Calculations on an ultrathin sheet of monoclinic S3Se5Sn4 (Pm, monoclinic) (2 ML) with r2SCAN+D3(BJ) (remark: doubtful) yield an electron affinity (EA) of 5.23 eV.
Calculations on an ultrathin sheet of hexagonal Ga2SeTe (P6_3mc, hexagonal) (1-layer) with r2SCAN+D3(BJ) (remark: doubtful) yield an electron affinity (EA) of 3.97 eV.